Calculated properties

| Formula | Space group | Case | Theory | Remark | Result |
|---|---|---|---|---|---|
| rutile SnO2 | - | N_O defect, net spin 0 μB at charge +5 and 1 μB at charge +4 | DD-r2SCAN | it has rearranged away from the named sites; the same atoms are lower as another defect; an unsure charge correction | (5+/4+) defect level above the top of the valence band 0.66 eV; (5+/4+) defect level below the bottom of the conduction band 3.33 eV |
| Te on Se's site beside a vacancy of Se in the same plane in free-standing monolayer 2H-WSe2 | - | - | DFT-HSE06 | such values missed their lab check | (0/−) defect level above the top of the valence band 1.68 eV; (0/−) defect level below the bottom of the conduction band 0.40 eV; ε(0/-1) vs. vacuum -3.80 eV |
| zircon-type ZrSiO4 | - | Cr_Zr defect | r2SCAN with HSE06 band edges | less sure for a partly filled d or f shell; the host's gap may be too narrow; this method missed its lab check | (+/0) defect level above the top of the valence band 0.87 eV; (+/0) defect level below the bottom of the conduction band 5.58 eV; (0/−) defect level above the top of the valence band 1.88 eV; (0/−) defect level below the bottom of the conduction band 4.57 eV; (−/2−) defect level above the top of the valence band 4.78 eV; (−/2−) defect level below the bottom of the conduction band 1.67 eV |
| HfZrO4 | #7 | La_Zr defect, net spin 3 μB at charge +2 and 2 μB at charge +1 | DFT-r2SCAN | the same atoms are lower as another defect; the spin is unsure; one charge would lose its carrier to a band; the host itself traps this carrier about as well; this method missed its lab check | (2+/+) defect level above the top of the valence band -0.13 eV; (2+/+) defect level below the bottom of the conduction band 4.60 eV |
| an extra Ga atom in amorphous SiOₓ with x = 1.75 | - | mean over cells' lowest sites | PBEsol on r2SCAN geometries | not checked against measurements; the glass is a bond-switching model; a charge between them is left out, as it didn't stay on the guest; inside a band | (3+/+) defect level above the top of the valence band -0.24 eV |
| Aurivillius-phase SrBi2Ta2O9 | #36 | In_Bi defect | DFT-HSE06 | a lower state may be missing; the host's gap is unsure | (0/2−) defect level above the top of the valence band 3.36 eV; (0/2−) defect level below the bottom of the conduction band 0.40 eV |
| stibnite Sb2S3 | #62 | Ru_i defect | r2SCAN+rVV10 with HSE06 band edges | a lower state may be missing; less sure for a partly filled d or f shell; a charge may not be stable | (4+/3+) defect level above the top of the valence band 0.20 eV; (4+/3+) defect level below the bottom of the conduction band 1.63 eV |
| trigonal LiNbO3 | - | Ag_Li defect | G₀W₀@r2SCAN + r2SCAN relaxation energies | less sure for a partly filled d or f shell; a charge may not be stable; the host's gap is unsure; not converged with the cell's size; not checked against measurements | (4+/3+) defect level above the top of the valence band 1.06 eV; (+/0) defect level above the top of the valence band 1.87 eV |